DFT results

Boltzmann equation in r2SCAN+rVV10 gives Al1 As2 Ca1 Ga1 (R3m) (temperature: 300, grain: 50) a κl,avg (300 K, phonon BTE, r2SCAN) of 7.17 W/(m K), a minimum over directions of the lattice thermal conductivity κl at 300 K from r2SCAN Boltzmann transport of 6.41 W/(m K), a lattice thermal conductivity anisotropy ratio κ_max/κ_min at 300 K (BTE, r2SCAN) of 1.18, a mean relative phonon linewidth at 300 K (BTE, r2SCAN) of 0.8 %, a Wigner coherence term as a fraction of the total lattice thermal conductivity at 300 K (r2SCAN, Boltzmann transport) of 4 % and a κL (r2SCAN+vdW, 300 K, grain size 50 nm) of 3.5 W/(m K).